With RPBE ΔSCF on r2SCAN+rVV10 geometries, we obtain for a surface Ti atom (bonded to H and 5 N; 0.1 Å below the adsorbate-free surface's top heavy atom) beside reacted SiH3Cl (split into SiH3 (on N and Ti) and Cl (on Ti)) on bare TiN(100) (coverage 0.86 per nm²) (remark: its lab check passed, but had no case like this; other products may be lower) a binding energy offset of the titanium 2p3/2 photoemission peak from the substrate's own peak of -0.06 eV.

Calculations on a surface Ti atom (bonded to 5 O, and to C of the adsorbate; 0.9 Å below the adsorbate-free surface's top heavy atom) beside the adsorbed product of the step InMe3 → InMe2* + Me* on clean rutile-TiO2(110) slab (areal coverage of 0.87 per square nanometer) with HSE06 ΔSCF on r2SCAN+rVV10 geometries (remark: its lab check passed, but had no case like this; the product may have lower forms; less sure, as electrons probably drifted into a level that the hole pulls down; less sure for a transition metal in a compound) yield a binding energy offset of the titanium 2p3/2 photoemission peak from the substrate's own peak of -0.57 eV.

With PBEsol ΔSCF on r2SCAN+rVV10 geometries, we obtain for a surface Ti atom (bonded to 8 Si, and to N of the adsorbate; 0.1 Å above the adsorbate-free surface's top heavy atom; one of 2 alike) beside intact adsorbed Sn(NMe2)4 on bare C54-phase TiSi2(001) (areal coverage of 0.64 per square nanometer) (remark: its lab check passed, but had no case like this; the thin slab distorts; the surface is metastable, as it has a lower form; partly dissociated, with a bond stretched by over 18%; at best metastable, as a reacted form is lower) a binding energy offset of the titanium 2p3/2 photoemission peak from the substrate's own peak of 0.84 eV.